First-principles data

At the r2SCAN+rVV10 level, a 2-atom Mo cluster on bare tetragonal W2N(001), of the β-Mo2N type (lowest form found, unreacted with the surface) (remark: this method missed its lab check; rests on an intact structure that is metastable against reacting with the surface; the slab's magnetism may be an artefact; the surface is metastable, as it has a lower form) shows an average adatom–adatom binding energy per atom of the cluster, isolated-adatom reference (positive = attractive) of 0.23 eV, a ΔE for detaching one adatom to infinite separation on the surface of 0.45 eV, an energy per atom above the bulk-metal reference of 1.59 eV and a cluster binding energy per atom with respect to atoms in vacuum (> 0 if bound) of 4.40 eV.
According to PBEsol, Sb_6 cluster on Si(111):H with each top-layer Si atom bonded to one H (putative global minimum, unreacted with the surface) (remark: the same calculation in r2SCAN+rVV10 missed its lab check; rests on an intact structure that is metastable against reacting with the surface) has an average adatom–adatom binding energy per atom of the cluster, isolated-adatom reference (positive = attractive) of 2.50 eV, a ΔE for detaching one adatom to infinite separation on the surface of 3.11 eV, a cluster binding energy per atom with respect to atoms in vacuum (> 0 if bound) of 2.63 eV, an E_4 + E_2 − E_N (adsorbed clusters, N the total number of atoms) of 1.52 eV and an E_3 + E_3 − E_N (adsorbed clusters, N the total number of atoms) of 3.05 eV.
At the PBEsol level, a 2-atom Ta cluster on bare wurtzite ZnO(10-10) (lowest form found, including any reaction with the surface) (remark: the same calculation in r2SCAN+rVV10 missed its lab check; it reacts with the surface, and a lower structure may well be missing) shows an average adatom–adatom binding energy per atom of the cluster, isolated-adatom reference (positive = attractive) of 0.96 eV, an energy per atom above the bulk-metal reference of -0.57 eV and a cluster binding energy per atom with respect to atoms in vacuum (> 0 if bound) of 9.50 eV.
According to rev-vdW-DF2, Rh_4/α-cristobalite SiO2(101) with 4.9 single Si–OH groups per nm² (putative global minimum, unreacted with the surface) (remark: the same calculation in r2SCAN+rVV10 missed its lab check; may include a change of the surface itself; rests on an intact structure that is metastable against reacting with the surface) has an average adatom–adatom binding energy per atom of the cluster, isolated-adatom reference (positive = attractive) of 1.74 eV, a ΔE for detaching one adatom to infinite separation on the surface of 2.79 eV, an energy per atom above the bulk-metal reference of 2.94 eV, a cluster binding energy per atom with respect to atoms in vacuum (> 0 if bound) of 3.17 eV and an E_2 + E_2 − E_N (adsorbed clusters, N the total number of atoms) of 3.72 eV.